Computed values

[r²SCAN with the gap of G0W0 from r²SCAN, with independent particles] ordered Cs₂Mg₀.₅Zn₂.₅Te₄ (I222, orthorhombic), gap: G0W0, wavelength: 248, period: 100, width: 30, height: 150: optical constant n of the film at a wavelength of 248 nm = 3.17, 248 nm k value of the film = 1.35
[r2SCAN] HgTiO3 (R3c): V/N = 11.5 Å^3/atom
[AMSET (on r²SCAN's bands)] lanthanum stannate (Fd3̄m, cubic), wavelength: 193, thickness: 2000, diameter: 50, bias: 3, gap: HSE06, bands: semilocal: electron mobility in the photodiode = 83.7 cm² V⁻¹ s⁻¹, hole mobility in the photodiode = 7.4 cm² V⁻¹ s⁻¹
[G0W0 from r²SCAN] Ni5Pd3O12 (R3), start: r²SCAN: fundamental gap from single-shot GW on top of r²SCAN = 1.56 eV, smallest same-spin direct gap from G0W0 on top of r²SCAN = 1.65 eV, energy separation between spin-up and spin-down conduction band edges from one-shot GW on r2SCAN = 0.11 eV, valence band edge spin splitting (G0W0 on r2SCAN) = 0.05 eV